First-principles data

Calculations on a recoiling As atom in AlAs [F-43m] (bonded to 4 Al, 144-atom cell at 0 K, kicked along [-0.08 -1 -0.75], 33° from pointing at a bonded neighbour, on a line that passes 0.6 Å from the As atom 4.0 Å ahead) with r²SCAN molecular dynamics yield a peak kinetic energy of any non-PKA atom (51.4 eV recoil) of 17.3 eV. Calculations on the Hf recoil in HfO$_{2}$ (hafnium(IV) oxide) (m-phase baddeleyite, axes a < b < c, monoclinic angle 99°, bound to 7 O, 192-atom cell, 0 K, struck atom sent about 3° off [$\bar{1}$00], 46° away from pointing at a bonded neighbour, with an impact parameter of 0.9 Å relative to the O atom 3.4 Å in front) with r²SCAN molecular dynamics yield a peak kinetic energy of any non-PKA atom (11.9 eV recoil) of 1.8 eV, a peak kinetic energy of any non-PKA atom (14.3 eV recoil) of 1.1 eV, a peak kinetic energy of any non-PKA atom (17.2 eV recoil) of 1.6 eV, a peak kinetic energy of any non-PKA atom (20.6 eV recoil) of 2.3 eV, a peak kinetic energy of any non-PKA atom (24.8 eV recoil) of 3.1 eV and a peak kinetic energy of any non-PKA atom (29.7 eV recoil) of 4.0 eV. With r²SCAN molecular dynamics, we obtain for the Al recoil in AlN (aluminium nitride) [P6$_{3}$mc] (wurtzite-type, 192-atom supercell at 0 K, recoil atom 4-fold coordinated by N, launched along [-0.73 1 -0.27 -0.28], 43° from head-on with a bonding partner, N atom 3.5 Å along the launch line and 1.0 Å off it) a peak kinetic energy of any non-PKA atom (35.7 eV recoil) of 6.6 eV, a peak kinetic energy of any non-PKA atom (42.8 eV recoil) of 9.3 eV, a peak kinetic energy of any non-PKA atom (51.4 eV recoil) of 12.7 eV, a peak kinetic energy of any non-PKA atom (61.6 eV recoil) of 16.5 eV, a peak kinetic energy of any non-PKA atom (74 eV recoil) of 21.0 eV and a peak kinetic energy of any non-PKA atom (81 eV recoil) of 23.5 eV. With r²SCAN molecular dynamics, we obtain for the O recoil in InGaZnO$_{4}$ (indium gallium zinc oxide) (layered, Ga/Zn ordered, cell edges b < a < c, bound to 2 Ga and 2 Zn, 182 atoms in the cell, 0 K, PKA direction [-0.03 -1 -0.16] (44° from the nearest bond direction), aimed 0.7 Å wide of the Ga atom 3.9 Å ahead) (remark: may be off, as a trajectory didn't conserve energy well) a peak kinetic energy of any non-PKA atom (15.7 eV recoil) of 1.5 eV and a peak kinetic energy of any non-PKA atom (17.2 eV recoil) of 1.5 eV. With r²SCAN molecular dynamics, we obtain for the N recoil in Si$_{2}$N$_{2}$O (disilicon dinitride oxide) (sinoite structure, c < b < a, PKA bonded to 3 Si, 200-atom supercell, 0 K, recoil along [0.24 -0.08 -1], 35° from the direction to a bonded neighbor, impact parameter 1.0 Å with the Si atom 1.4 Å ahead) a peak kinetic energy of any non-PKA atom (24.8 eV recoil) of 3.9 eV.